r2SCAN+D4 gives As6B2GaIn3 in No. 156 a ΔEf of 0.0 eV/atom.
PBEsol gives GeK2O4Zn in No. 82 (constrained to the K2CdGeO4 lattice) a min. optical phonon freq. at Γ (imag. as negative) of 58.24 cm-1, a mean electronic dielectric constant ε∞ of 3.182, an orientationally averaged refractive index in the long-wavelength limit of 1.784 and a birefringence Δn (ne − no) of -0.025.
r²SCAN gives the Ca-Y-Pt compound CaY2Pt3 in No. 123 a ΔEf of -1.2 eV/atom.
PET-OMAD-S (machine-learned potential) predicts that C5Mo2Si2Ti in No. 160 has a bulk modulus K of 207 GPa.
r²SCAN gives Ti3Pt3GeSi2 in Imm2 (remark: doubtful) an effective mass of electrons of 0.55 m_0.
CAM-B3LYP gives wurtsalt N2ZnZr in No. 156 (at a pressure of 2.5 GPa) a calculated smallest direct gap of 6.991 eV.
PBEsol gives AsGaInSb in No. 99 (under biaxial strain of +1.5% in the (001) plane) a D(E) averaged from about 0.2 eV below to about 0.2 eV above EF of 0.373 states/eV per atom, a mean carrier speed at the Fermi energy of 8.095 10⁵ m/s, an intraband plasma frequency ωp (isotropic average) of 5.497 eV, a ħω_p,ab of 6.520 eV, a Drude plasma frequency for light polarized along c of 2.373 eV and a ρ × λ (directional average) of 15.05 10⁻¹⁶ Ω m².
HSE06 predicts that the Ca-Ni-Pt-Al compound CaNiPt2Al2 in No. 65 has a mean atomic volume of 17 Å^3/atom.